Within PBEsol, high-temperature hexagonal cesium trichlorocuprate(II) in No. 194 is found to have a magnetic moment of 0.20 μB per atom.

Within PBE+U, orthorhombic calcium magnesium manganese oxide CaMg₂Mn₂O₇ in No. 36 is found to have a lattice constant a of 17.95 Å, a lattice constant b of 5.176 Å and a lattice constant c of 5.368 Å.